{"formula": "acetic acid adsorbed on Si(111), with one H on each top Si atom", "case": "coverage 0.87 per nm², reacted: C2H5O2 (with H from the surface, on Si)", "xc": "rev-vdW-DF2//r2SCAN+rVV10", "remark": "not checked against measurements; other products may be lower", "reactive adsorption energy from the gas (negative if exothermic) [eV]": -0.91}